Computed values

DFT-r2SCAN gives an O atom (neighbours Ga at 1.85 Å (which has 4 O), Zn at 2.04 Å (5 O), In at 2.10 Å (6 O); 3.09 Å from the defect) at an O vacancy holding one H (charge -1; as H on metal; the missing O was bonded to 2 In, 1 Ga and 1 Zn; nearest metals Zn at 1.6 Å, In at 2.0 Å, In at 2.7 Å, Ga at 3.3 Å and Zn at 3.4 Å) in low-density amorphous InGaZnO4 (5.53 g/cm³) (remark: such values missed their lab check; a learned potential made the glass; metals trap two of the electrons, and in HSE06 such forms are almost never as stable as charge +1; includes a lasting rearrangement of the glass) a ¹⁷O C_Q of 3.97 MHz and a quadrupole asymmetry parameter η of 0.55.